formula & system & method & remark & result \\
\hline
interstitial O at the metastable form of the coincidence interface of Si-terminated NiSi2(111) with O-terminated α-quartz SiO2(0001) & one impurity atom per 0.88 nm², near-coincidence match of 7:4 surface cells, in-plane rotation 19.1°, misfit accommodated by straining SiO2 2.4% and 2.4% & r2SCAN meta-GGA & not checked against measurements; an idealized interface, with no sites tried inside the SiO2; the partner has distorted; the clean interface may be only metastable & segregation energy from an interstitial site in bulk NiSi2 (negative if bound) (most stable site) -3.38 eV \\
clean GaN(10-10), with one Sc atom in the nearest like top site that isn't bonded to the site & reaction NH3(g) → NH2* + H* (dissociative adsorption; NH2 goes to the Ga atom and H to the N atom) at two bonded surface atoms (bare Ga and bare N), 1.32 nm² cell & r2SCAN+rVV10 & this method missed its lab check on barriers & transition-state energy (relative to the separated reactants) -0.67 eV; reverse barrier 2.16 eV \\
gas-phase dissociation InMe3(NMe3)⁺ → InMe2(NMe3)⁺ + CH3 & - & ωB97M-V//ωB97X-D3(BJ) & not checked against measurements & dissociation energy at 0 K 0.41 eV \\
Si(NH2)3(NHSiH3) + H2SO4 reaction leading to SiH3(NH2) + Si(NH2)3(OS(O)2(OH)) in an aqueous medium & solutes in molecular (undissociated) form, 1 M in pure water, implicit solvation only & ωB97M-V/C-PCM//B3LYP-D4 & checked against only a few measurements & Gibbs energy of reaction at 25 °C -108.8 kJ/mol \\
wurtzite AlN with B on 4.17% of the cation sites and Gd on 4.17% of the cation sites & stress-free, one quasi-random Al44B2Gd2N48 cell & DFT-LDA & not checked against measurements & lattice constant a 3.095 Å; lattice constant c 4.950 Å \\
W on Se's site in free-standing monolayer WSSe (Janus 2H) & - & r2SCAN+rVV10 & such values missed their lab check & transition level above valence band (0/-1) 1.69 eV; transition level below conduction band (0/-1) 0.16 eV; transition level relative to the vacuum level (0/-1) -3.98 eV \\
aqueous equilibrium [Ni(SO4)(H2O)5] + SO4²⁻ ⇌ [Ni(SO4)2(H2O)4]²⁻ + H2O & ligand, in any protonation state: sulfate & r2SCAN-D4/SMD//B3LYP-D4 with no outer waters & the same calculation in ωB97M-V/SMD missed its lab check; the method's mean absolute error on like measurements is 8.8 log units & log10 of the binding constant at 25 °C 8.6 \\
bare monoclinic HfO2(-111) & C atom (in C3H9Si; bonded to 3 H and Si; one of 3 alike) of the adsorbed product of the step SiMe3Cl → SiMe3* + Cl*, coverage 0.76 per nm² & PBEsol ΔSCF on r2SCAN+rVV10 geometries & its lab check passed, but had no case like this; the product may have lower forms & core-level C 1s binding energy (from the vacuum level of the adsorbate-free surface, calibrated to one measured line) 289.12 eV \\
Si_W in the outermost atomic layer of W(110) & - & r2SCAN+rVV10 on rescaled rev-vdW-DF2 geometries & the same calculation in rev-vdW-DF2 missed its lab check on pure metals & substitution energy (Si taken from solid Si, W returned to solid W) -1.24 eV; segregation energy (from the like site 4.4 Å deep, negative if this site is favored) -1.78 eV \\
aqueous conversion of [Cu(H2PO4)(H2O)3] (roughly tetrahedral, singlet, ligand bound by 1 phosphoryl O, protonated at phosphoryl O ×2) to [Cu(H2PO4)(H2O)] (linear, singlet, ligand bound by 1 phosphoryl O, protonated at phosphoryl O ×2) & balanced by liquid water; ligand, in any protonation state: phosphate & r2SCAN-D4/SMD//B3LYP-D4 with no outer waters & not checked against measurements & standard Gibbs energy change at 25 °C -8.0 kJ/mol \\
CH2CCHCCH on Al-terminated θ-CuAl2(001) & - & optB88-vdW//rev-vdW-DF2 & the same calculation in rev-vdW-DF2 missed its lab check & adsorption energy (negative if bound) -3.50 eV; formation energy (against CH4(g) and H2(g)) 5.73 eV \\
CpH adsorbed on Ni/Si-terminated NiSi(010) (axes b < a < c) & - & rev-vdW-DF2 & - & zero-point energy change on adsorption 0.06 eV; net Bader charge on the adsorbate -1.23 e; work function change on adsorption (one adsorbate per 1.16 nm²) -0.61 eV; highest harmonic wavenumber of the adsorbate 3089 cm-1 \\